Q: What does PBEsol give for ordered LaP0.75Sb0.25 (Cmmm, No. 65)?
A: The lowest optical phonon at the zone centre (negative if imaginary) is 76.52 cm⁻¹.

Task: estimate the PBEsol result for GePtSe (Pca21, No. 29).
Answer: lowest optical phonon at the zone centre (negative if imaginary) 97.52 cm⁻¹, mean lattice thermal conductivity at 300 K 17.34 W/(m K) and mean lattice thermal conductivity at 300 K with a single isotope of each element 17.82 W/(m K)

Q: What does r²SCAN give for AgBi4Ni (P4/mmm, No. 123)?
A: The lowest optical phonon at the zone centre (negative if imaginary) is 39.53 cm⁻¹.

Task: estimate the r²SCAN result for NiO2Pd (R-3m, No. 166).
Answer: lowest optical phonon at the zone centre (negative if imaginary) 145.6 cm⁻¹

Task: estimate the rVV10 result for Mo2SSe2Te (R3m, No. 160).
Answer: lowest optical phonon at the zone centre (negative if imaginary) 26.11 cm⁻¹

Q: What does r²SCAN give for Au2Cs3P2Rb (Pm, No. 6)?
A: The lowest optical phonon at the zone centre (negative if imaginary) is 30.17 cm⁻¹.

Task: estimate the PBEsol result for wurtz-stannite CdCu2Se4Si (+2% uniaxial strain along [010]).
Answer: lowest optical phonon at the zone centre (negative if imaginary) 39.67 cm⁻¹

Q: What does GAM give for Li2O4SbTl (I-42m, No. 121)?
A: The lowest optical phonon at the zone centre (negative if imaginary) is 75.15 cm⁻¹, the mean electronic relative permittivity is 4.123, the long-wavelength refractive index (mean over directions) is 2.031 and the birefringence (extraordinary less ordinary index) is -0.057.

Task: estimate the MACE-MPA-0+D3(BJ) (machine-learned potential) result for GaKO2 (Pna21, No. 33) (on the lattice of KAlO2).
Answer: lowest optical phonon at the zone centre (negative if imaginary) 46.63 cm⁻¹

Q: What does PET-OMat-S (machine-learned potential) give for CoGe2 (Cmce, No. 64) (+0.75% biaxial strain in the (001) plane)?
A: The lowest optical phonon at the zone centre (negative if imaginary) is 104.6 cm⁻¹.

Task: estimate the PET-OMAD-S (machine-learned potential) result for CdCuMgSe4Zn (I-4, No. 82) (at 4 GPa).
Answer: lowest optical phonon at the zone centre (negative if imaginary) 54.16 cm⁻¹

Task: estimate the PBEsol result for Gd4Pd3PtBi4 (P-43m).
Answer: lowest optical phonon at the zone centre (negative if imaginary) 74.42 cm⁻¹